DFT results

r2SCAN+rVV10 with HSE06 band edges run on HfGeTe4(010) (Cmc21)/CuInS2(110) (I-42d) heterointerface finished: VBM of HfGeTe4 relative to CuInS2 = 0.662 eV, CBM of HfGeTe4 relative to CuInS2 = 0.125 eV
r2SCAN+rVV10 with HSE06 band edges run on Na3OCl(110) (Pm-3m)/Si(110) (Fd-3m) heterointerface finished: VBM of Na3OCl relative to Si = -0.698 eV, CBM of Na3OCl relative to Si = 1.85 eV
r2SCAN+rVV10 run on CoGe(100) (C2/m) on a GaSe(0001) (P63/mmc) substrate (remark: this method failed a lab check: work of separation) finished: ideal work of separation = 0.394 J/m^2
r2SCAN+rVV10 run on BaZrO3(100) (Pm-3m) on an AuBr(001) (P42/ncm) substrate finished: ideal work of separation = 0.376 J/m^2, shortest interfacial contact distance = 2.85 angstrom, interface dipole = -1.06 eV
r2SCAN+rVV10 run on BaAgSb(10-10) (P63/mmc) on a BaSnO3(100) (Pm-3m) substrate finished: ideal work of separation = 0.895 J/m^2, shortest interfacial contact distance = 2.42 angstrom, interface dipole = -0.349 eV
r2SCAN+rVV10 run on RuAs2(010) (Pnnm) on a Mg3Nb6O11(0001) (P-3m1) substrate finished: ideal work of separation = 1.25 J/m^2, shortest interfacial contact distance = 2.73 angstrom, interface dipole = 1.73 eV
r2SCAN+rVV10 run on ScS(100) (Fm-3m) on a CdS(10-10) (P63mc) substrate (remark: this method failed a lab check: work of separation) finished: ideal work of separation = 0.710 J/m^2
a dielectric-dependent hybrid+SOC run on junction between LaScO3 and BaxPb1−xHfO3 (x = 0.5), pseudomorphic on LaScO3(001) (remark: this method failed a lab check: barrier for electrons) finished: CBM of Ba0.5Pb0.5HfO3 relative to LaScO3 = -1.68 eV
r2SCAN+rVV10 run on HfMo2(110) (Fd-3m) on a MoP(10-11) (P-6m2) substrate finished: ideal work of separation = 4.66 J/m^2, shortest interfacial contact distance = 2.31 angstrom, contact potential difference Φ(HfMo2) − Φ(MoP) = -0.547 eV
r2SCAN+rVV10 with HSE06 band edges run on YPtSb(100) (F-43m)/LiH(100) (Fm-3m) heterointerface finished: VBM of YPtSb relative to LiH = 3.01 eV, CBM of YPtSb relative to LiH = -0.307 eV
r2SCAN+rVV10 run on Pm-3m VIr3(110) on Pa-3 MgSe2(110) finished: shortest interfacial contact distance = 2.40 angstrom, interface dipole = -0.492 eV
r2SCAN+rVV10 run on YPt2(110) (Fd-3m) on a GeTe(111) (Fm-3m) substrate, fit 2 finished: shortest interfacial contact distance = 2.47 angstrom, interface dipole = -0.412 eV